First-principles data

PET-OMat-S (machine-learned potential) run on YBe2N2Br [P-6m2] (remark: without LO-TO splitting) finished: ω_max(Γ) = 609 cm⁻¹
CHGNet 0.3.0 (machine-learned potential) run on B27 titanium monosilicide, (100) facet, film thickness 9.7 Å finished: surface formation energy = 1.57 J/m2
PBEsol run on orthorhombic LaScO3 [Pnma], (001) surface, 5.6 Å film finished: ionization energy = 5.62 eV
rev-vdW-DF2 run on GeSb2SeTe3 [R3m], free-standing 2D crystal, 2-layer finished: average nearest-neighbor distance = 2.929 Å, thickness d from the bottommost to the topmost atom = 24.63 Å, average layer-to-layer distance = 13.64 Å